Calculated properties

| Compound | Case | Method | Remark | ΔE per atom relative to bulk metal [eV] | Binding energy per atom relative to free atoms (positive = bound) [eV] |
|---|---|---|---|---|---|
| cobalt cluster (n = 2) on a monolayer MoTe$_{2}$ support | most stable structure located, not reacted with the substrate | rev-vdW-DF2 | the same calculation in r2SCAN+rVV10 missed its lab check; an atom lies within the surface; a much lower form may have been missed; rests on an intact structure that is metastable against reacting with the surface; a cluster changed between flat and heaped in this method; the flat form isn't level | 1.76 | 3.41 |